β-cobalt(II) pyroarsenate (C2/m, monoclinic); SevenNet-0 (machine-learned potential) (remark: doubtful: the cell is unstable against strain in DFT); K0 85 GPa
rhombohedral InZnPS (R3m, rhombohedral); DFT (PBEsol); stiffness matrix element C13 40.53 GPa; stiffness matrix element C33 127.5 GPa; stiffness matrix element C44 27.00 GPa; Poisson's ratio (Voigt–Reuss–Hill average) 0.302; polycrystalline longitudinal elastic wave velocity vl 4.949 km/s; transverse elastic wave velocity in the polycrystal 2.636 km/s
trigonal intermetallic EuMn2Bi2 (P-3m1, trigonal); DFT (r2SCAN) (remark: not the ground state); magnetic moment per atom 3.3 μB per atom
Sb2CrO2Se3 (I4/mmm); DFT (r2SCAN) (remark: without LO-TO splitting); highest optical phonon frequency at Γ 432 cm⁻¹